DFT results

With DD-r2SCANH with spin-orbit coupling, we obtain for SbAsTe2Se (C2/m, No. 12) a theoretical energy band gap of 0.64 eV. With r²SCAN, we obtain for Mo2Sr2N5 (Pmm2, No. 25) a formation enthalpy of -0.89 eV atom⁻¹. With r2SCAN+rVV10, we obtain for Zn2HgO3 (Pc, No. 7) a crystal density of 8.03 g/cm³, an energy above the convex hull of competing phases of 24 meV atom⁻¹ and a cohesive energy Ec of 3.34 eV atom⁻¹. Calculations on the (010) surface of Th2SrH6 (Immm, No. 71) with r²SCAN yield a surface energy per unit area of 0.91 J/m2. With r2SCAN+rVV10, we obtain for RhSbTeO6 (P31c) a formation enthalpy of -1.17 eV atom⁻¹. With r²SCAN, we obtain for ZnWSiN4 (Pm) a theoretical energy band gap of 0.00 eV. With r²SCAN, we obtain for the (131) surface of LaFe5P3 (Cmcm) a surface energy per unit area of 1.51 J/m2. With r²SCAN, we obtain for Mn5Ba2N5 (I4/m, No. 87) an average volume per atom of 15.1 A^3/atom.